Simulation summary

At the r²SCAN+D4 level, monoclinic HgBa2O2Br2 (space group C2/m) (remark: doubtful: it includes the strain energy of another functional's geometry) shows a ΔEf of -2.3 eV atom⁻¹.

At the BEEF-vdW level, a neutral tantalum vacancy (V_Ta) (site 2 of 2) in trigonal Ta3Sr2NaO9 (space group P-3m1) (periodic cell with 30 atoms) shows a near-Fermi-level density of states (DOS, window half-width ≈ 0.4 eV) of 0.386 states/eV per atom.